Relaxed structures from a DFT study of In on Hf's site next to Ti on Hf's site in HfO2 (P21/c)

They can include metastable forms, forms that only their symmetry keeps from distorting, and reference structures, such as a clean host or a free molecule. Many lattices were held, and may come from another functional. Learned potentials proposed many of the starting structures, and made any amorphous part.

A supercell with the defect (46 Hf, 1 In, 96 O and 1 Ti atoms, net moment 1 μB), relaxed in HSE06:
144
Lattice="-4.2489 10.3633 -5.2169 4.2489 10.3633 5.2169 11.0918 -5.1816 -5.2374" pbc="T T T"
In 7.79 5.313 -8.952
O 6.232 6.533 -7.884
O 6.627 3.815 -7.715
O 6.641 9.052 -7.725
O 8.502 0.92 -7.063
O 3.371 6.065 -7.04
O 8.464 11.209 -7.02
O 8.657 6.039 -6.9
Hf 5.086 4.972 -6.764
Hf 5.063 10.158 -6.771
Hf 7.3 2.384 -6.335
Hf 2.186 7.556 -6.307
Hf 7.232 7.615 -6.281
O 9.042 3.619 -6.052
O 9.03 8.564 -6.1
O 9.008 -1.694 -6.025
O 3.909 3.465 -6.032
O -1.225 8.673 -5.983
O 3.905 8.653 -6.021
O 10.791 -3.875 -5.415
O 5.76 1.266 -5.364
O 10.843 1.269 -5.355
O 10.863 6.346 -5.384
O 10.853 11.601 -5.354
O 0.631 6.426 -5.341
O 5.715 6.434 -5.324
O 0.625 11.617 -5.338
O 5.736 11.609 -5.343
O 6.223 3.931 -5.116
O 1.1 9.1 -5.086
O 6.222 9.095 -5.126
O 8.073 1.743 -4.468
O 2.927 6.899 -4.417
O 8.015 6.91 -4.427
O -2.193 12.134 -4.403
O 2.934 12.073 -4.431
O 8.042 12.09 -4.43
Hf 9.793 -2.4 -4.152
Hf 4.65 2.81 -4.151
Hf 9.756 7.958 -4.167
Hf 9.76 13.18 -4.161
Hf 9.778 2.828 -4.144
Hf -0.464 7.984 -4.121
Hf 4.63 7.986 -4.131
Hf -0.482 13.155 -4.134
Hf 4.647 13.17 -4.146
Hf 6.886 0.227 -3.719
Hf 11.983 0.22 -3.709
Hf 1.756 5.387 -3.696
Hf 6.859 5.395 -3.691
Hf 11.982 5.396 -3.725
Hf 1.743 10.589 -3.686
Hf 6.877 10.584 -3.704
Hf 11.979 10.577 -3.72
Hf 6.871 15.768 -3.706
O 8.601 9.484 -3.455
O 8.592 -0.869 -3.43
O 3.477 4.306 -3.418
O 8.579 4.306 -3.415
O 3.462 9.487 -3.409
O 3.472 14.67 -3.417
O 8.59 14.685 -3.43
O -1.513 9.473 -3.27
O 10.408 6.516 -2.758
O 5.31 1.336 -2.744
O 10.418 1.355 -2.741
O 0.208 6.526 -2.724
O 5.3 6.519 -2.718
O 0.175 11.677 -2.709
O 5.312 11.698 -2.736
O 10.423 11.69 -2.745
O 5.308 16.886 -2.735
O 5.787 -1.327 -2.498
O 0.659 3.849 -2.496
O 5.783 3.849 -2.504
O 10.895 3.852 -2.523
O 5.784 9.03 -2.515
O 10.901 9.028 -2.513
O 0.667 14.199 -2.499
O 5.783 14.213 -2.505
O 0.698 9.049 -2.426
O 2.501 0.874 -1.816
O 7.619 0.892 -1.843
O 2.503 6.036 -1.806
O 7.613 6.053 -1.815
O 12.711 6.057 -1.84
O 2.515 11.246 -1.819
O 7.623 11.231 -1.834
O 2.504 16.425 -1.818
Hf 9.339 10.142 -1.551
Hf 4.213 -0.216 -1.528
Hf -0.898 4.967 -1.522
Hf 4.217 4.955 -1.522
Hf 9.328 4.968 -1.54
Ti -0.781 10.017 -1.5
Hf 4.221 10.147 -1.536
Hf -0.895 15.321 -1.538
Hf 4.208 15.322 -1.532
Hf 1.318 2.368 -1.075
Hf 6.432 2.38 -1.089
Hf 11.55 2.375 -1.097
Hf 1.347 7.54 -1.073
Hf 6.437 7.557 -1.088
Hf 11.562 7.561 -1.098
Hf 1.302 12.711 -1.094
Hf 6.442 12.737 -1.096
Hf 1.317 17.926 -1.084
O 3.046 3.455 -0.809
O 8.154 3.463 -0.809
O 13.254 3.464 -0.832
O 3.059 8.635 -0.803
O 8.157 8.646 -0.82
O 3.028 13.826 -0.806
O 4.873 6.436 -0.11
O 9.994 6.441 -0.134
O 4.876 11.62 -0.129
O 0.234 3.943 0.119
O 5.355 3.922 0.105
O 10.461 3.925 0.098
O 0.245 9.084 0.094
O 5.361 9.108 0.102
O 10.458 9.117 0.101
O 0.211 14.264 0.109
O 5.349 14.279 0.108
O 0.207 19.441 0.065
O 2.063 6.912 0.815
O 7.185 6.898 0.789
O 12.302 6.905 0.788
O 2.051 12.09 0.797
O 7.195 12.071 0.777
O 2.063 17.271 0.798
Hf 3.793 7.993 1.084
Hf 8.898 7.992 1.071
Hf 3.775 13.17 1.072
Hf 6.004 5.394 1.521
Hf 6.007 10.581 1.517
O 2.622 4.341 1.792
O 2.61 9.499 1.793
O 7.72 9.48 1.812
O 2.603 14.676 1.809
O 4.435 6.51 2.498
O 4.446 11.694 2.469
O 4.92 9.027 2.704
Hf 3.348 10.161 3.683
